Crystal; Symmetry; System; Functional; Remark; Result
SrCo2Sb2; I4/mmm, No. 139; -; GGA-PBEsol; -; V/N 20.4 Å³/atom
Bi5SbS4Te5; P1, No. 1; neutral antisite bismuth on the tellurium sublattice (next to 2 Bi and 1 Sb), 30-atom simulation cell; DFT-LDA; -; calculated highest occupied to lowest unoccupied eigenvalue gap 0.000 eV
LuCo2Ge2; I4/mmm, No. 139; (100) surface plane, film thickness 5.8 Å; vdW-DF-cx; doubtful: it includes the strain energy of another functional's geometry; E_surf 2.24 J m-2
Zr2VCoCu2; C2/m; -; r²SCAN; -; "transverse sound velocity v_t of the polycrystalline aggregate 2.827 km/s; Debye temperature from elastic wave velocities 383.3 K"
Ca2Al2O5; Ima2, No. 46; sodium dopant on an aluminum site (4-fold site), 1/8 substitution; HSE; doubtful; net μ_spin per cell 2 Bohr magnetons
1T-PtTe2; -; -; r2SCAN-L; -; density of states within about 0.4 eV of the Fermi energy 0.389 states/eV per atom
Ag4ZnIn2; C2/m, No. 12; (100) surface plane, film thickness 11.6 Å; r²SCAN; doubtful; density of states within about 0.2 eV of the Fermi energy 0.411 states/eV per atom
Ta3Nb4Rh; -; film, in (110) orientation,, approx. thickness 9 Å, V instead of the outermost Nb; HISS; -; total magnetic moment per atom 0.69 Bohr magnetons per atom
Ti2FeIr; Fm-3m, No. 225; (110) surface plane, film thickness 6.4 Å; DFT-LDA; -; "density of states within about 0.2 eV of the Fermi energy 0.856 states/eV per atom; spin polarization near the Fermi level -4.84 %; maximum site-projected spin moment 0.300 Bohr magnetons"
BaNiSi2; P21/m, No. 11; -; PET-OMat-S (machine-learned potential); doubtful: this method may have relaxed the cell to another structure than the given one; V/N 20.5 Å³/atom
Pt6AuGa; P4/mmm, No. 123; -; HSE; -; density of states within about 0.4 eV of the Fermi energy 0.686 states/eV per atom
CsClF2; C2/m, No. 12; (100) surface plane, film thickness 12.5 Å; HISS+SOC; -; E_vac − E_CBM 2.27 eV